{"formula": "monoclinic HfO2", "case": "F–Zr complex (F_{O}–Zr_{Hf}), charge state -1, at the O site coordinated by 3 Hf at 2.04–2.14 Å", "xc": "r²SCAN", "remark": "such values missed their lab check", "O 1s XPS binding energy shift from the pristine host (initial-state approximation, one atom 2.0 Å away from the defect center) [eV]": -0.01, "O 1s XPS binding energy shift from the pristine host (initial-state approximation, one atom 2.2 Å away from the defect center) [eV]": -0.38, "O 1s binding-energy shift from the defect-free crystal in the initial-state approximation (average of 2 atoms 2.4 Å from the defect center) [eV]": -0.29, "O 1s binding-energy shift from the defect-free crystal in the initial-state approximation (average of 2 atoms 3.1 Å from the defect center) [eV]": -0.12, "oxygen 1s initial-state core-level shift (CLS) in binding energy with respect to the pristine crystal, for the one atom with the lower value among 2 inequivalent types 3.2 Å from the center of the defect [eV]": -0.30, "mean O 1s BE shift vs. defect-free bulk in the initial-state approximation (2 atoms 3.2 Å from the defect centre, higher-valued of 2 groups at this distance) [eV]": -0.06}
{"formula": "amorphous In-Ga-O with In:Ga = 1:2", "case": "In atom (bonded to 6 O at 2.10 to 2.25 Å), quenched sample no. 8, free of defects", "xc": "r²SCAN", "remark": "such values missed their lab check, which had only other elements; a learned potential made the glass", "C_Q (e²qQ/h) of ¹¹⁵In [MHz]": 167, "quadrupole asymmetry parameter η": 0.68}
{"formula": "amorphous In-Ga-Zn oxide (In:Ga:Zn = 2:3:1)", "case": "O atom (bonded to 1 In and 2 Ga; 3.69 Å from the defect) at an O vacancy holding one H (charge +1; as H on metal; the missing O was bonded to 2 In, 1 Ga and 1 Zn; nearest metals Ga at 2.1 Å, In at 2.2 Å, Zn at 2.3 Å, In at 2.9 Å and Ga at 3.5 Å)", "xc": "r²SCAN", "remark": "not checked against measurements; a learned potential made the glass; without the cell's charged background, about 0.2 eV higher per unit of positive charge; with the core hole its sign may differ", "initial-state O 1s core-level binding energy shift relative to the O average in the defect-free film [eV]": -0.31, "ΔEB(O 1s, initial state) with respect to the same site in the defect-free cell [eV]": 0.02}
{"formula": "Mo3Si", "sg": "Pm-3n", "case": "vacancy-mediated migration of Pd, on the Mo sublattice, in a pair with one Mo vacancy", "xc": "optB86b-vdW on r2SCAN geometries", "remark": "not checked against measurements; an upper bound; activation energies built on it missed their lab check", "energy barrier for migration parallel to [010] [eV]": 2.94, "upper-bound activation energy for migration in three dimensions [eV]": 3.13, "energy of the highest solute–vacancy exchange transition state above the lowest-energy solute–vacancy pair [eV]": 1.73}
{"formula": "Mo at the Σ5 (310)[001] symmetric tilt grain boundary in bcc W", "case": "one solute atom per 0.79 nm²", "xc": "r²SCAN", "remark": "only its sign was checked against measurements", "ΔW_sep per solute atom (Rice-Wang), solute at the most stable site of either fracture surface, negative for embrittlement [eV]": -0.33, "change in work of separation per unit area (solute at its most stable site on either fracture surface) [J m⁻²]": -0.07}
{"formula": "GaAs", "case": "Sn–H complex (Sn_{Ga}–H_{i}), charge +1, spin 1/2, about C3v symmetry, nucleus: As with 3 Ga at 2.47 Å and 1 Sn at 2.60 Å, 2.6 Å from the atom with the most spin, mean of 3 alike", "xc": "DD-PBE0 on HSE06 geometries", "remark": "this charge is never the stable one; the isotropic part lacks core polarization", "⁷⁵As isotropic hfcc [MHz]": 22.5, "axial hyperfine interaction parameter b for ⁷⁵As (where A∥ = a + 2b) [MHz]": 26.7}
{"formula": "α-cristobalite SiO2(101) with 4.9 single silanols per nm²", "case": "reaction B-O-H* + GaMe3 → B-O-GaMe2* + CH4 (next cycle's ligand exchange; following O-H* + BCl3 → O-BCl2* + HCl and then O-BCl2* + H2O → O-BCl(OH)* + HCl and then O-BCl(OH)* + H2O → O-B(OH)2* + HCl; the grafted B is bonded to one O of the surface), 1.63 nm² cell", "xc": "r2SCAN+rVV10", "vibrational zero-point contribution to the energy barrier from the adsorbed state [eV]": -0.11, "zero-point vibrational energy (ZPVE) correction to the transition state energy with respect to the isolated reactants [eV]": -0.05, "ΔZPE_ads (pre-reaction state) [eV]": 0.06, "ZPE correction to the reaction energy from separated reactants to separated products [eV]": -0.01}
{"formula": "substitutional In on the Si site near the a-SiO2/a-InGaZnO4 interface, model 2", "case": "distance to interface 1 = 5.7 Å, in a-SiO2, O coordination number 4", "xc": "HISS", "remark": "one site in one model; involves a charge at which the stack's own anions bond to each other; the same calculation in HSE06 missed its lab check", "disproportionation energy U_eff for 2 D^q → D^(q+1) + D^(q−1), q = 0 [eV]": 0.54}
{"formula": "single O atom inserted into amorphous W2N", "case": "averaged over supercells, no ZPE correction", "xc": "PBEsol on rescaled r2SCAN geometries", "remark": "not checked against measurements; a site's energy may be too low, if the glass itself settled; a cell of the glass isn't fully settled; a most stable site has a host atom moved to another place, and a lower one may have been missed; the glass itself settled at a site, which makes this unsure; a learned potential made the glass", "energy change per atom on dissolving from triplet O2 gas into the most stable site [eV]": -3.46}
{"formula": "a-In–Ga–Zn–O with cation ratio In:Ga:Zn = 1:4:1", "case": "O atom (bonded to 2 Ga and 1 Zn; 2.75 Å from the defect) at interstitial H (charge -1; as H on metal; nearest metals In at 1.7 Å, Ga at 2.6 Å, In at 2.7 Å, Ga at 2.8 Å and Zn at 2.8 Å)", "xc": "LAK on r2SCAN geometries", "remark": "such values missed their lab check; a learned potential made the glass; usually not the lowest form at this charge", "oxygen-17 quadrupolar coupling C_Q [MHz]": 5.05}
{"formula": "CH3CH(CH3)OH* → CH3CH(CH3)O* + H*, Ru(0001), 3.1 Me-amd nm⁻² precoverage", "case": "1.59 nm² cell, Me-amd: N,N'-dimethylacetamidinate", "xc": "harmonic transition-state theory on optB88-vdW//rev-vdW-DF2", "remark": "the same calculation in rev-vdW-DF2 missed its lab check on clean surfaces' barriers; may be too fast, as any rise to the separated fragments isn't counted", "log₁₀ of the forward rate constant kf (s⁻¹) at 200 °C": 5.0, "log₁₀ of the forward rate constant kf (s⁻¹) at 300 °C": 6.1, "log₁₀ of the forward rate constant kf (s⁻¹) at 400 °C": 6.9, "log10 of the reactive sticking coefficient at 300 °C, neglecting site blocking by the layer": -5.5}
{"formula": "Si dangling bond backed by two Si and one Ge near the SiO2/Si0.5Ge0.5(001) interface, with the Si0.5Ge0.5 strained to Si", "case": "0.8 Å into the Si0.5Ge0.5 from interface 2, total charge 0, reaction: Si• + HF → Si-F + H", "xc": "HISS", "remark": "one path at one site in one model; the bonds that change differ from those named; not checked against measurements", "reaction energy from isolated reactants to isolated products [eV]": 0.32}